Calculated properties

cubic Y4Sn3 in No. 220 by r2SCAN -> energy of formation -0.9 eV per atom
cubic Rb9I7 in No. 225 by r²SCAN+rVV10 -> energy of formation -1.4 eV per atom
hexagonal Zr3Si5 in No. 189 by r2SCAN -> energy of formation -0.6 eV per atom
CaLa2TiO6 in R-3 by r2SCAN -> energy of formation -3.6 eV per atom
hexagonal Ba2NiSi in No. 187 by r2SCAN -> energy of formation -0.3 eV per atom
cubic La3SnS in No. 221 by r²SCAN+rVV10 -> energy of formation -1.2 eV per atom
Pr2ZnGeO6 in R-3 by r2SCAN -> energy of formation -2.8 eV per atom
MgAl6SiC4O4 in Pm by r2SCAN -> energy of formation -1.5 eV per atom
trigonal Ni4Ga5Sb in No. 156 by r2SCAN -> energy of formation -0.3 eV per atom
tetragonal NaAlTe2 in No. 122 by r²SCAN+rVV10 -> energy of formation -0.8 eV per atom
TiS3 in P21/m by r²SCAN+rVV10 -> energy of formation -1.2 eV per atom
orthorhombic ZrMoRu2P2 in No. 31 by PBEsol -> energy of formation -0.9 eV per atom
tetragonal NbRh in No. 123 by PBE -> energy of formation -0.4 eV per atom
half-Heusler NbCoSb in No. 216 by r2SCAN -> energy of formation -0.2 eV per atom
Li2BaLaGe3 in Cmcm by PBE -> energy of formation -0.6 eV per atom
tetragonal CsPd3Bi2 in No. 107 by r²SCAN+rVV10 -> energy of formation -0.3 eV per atom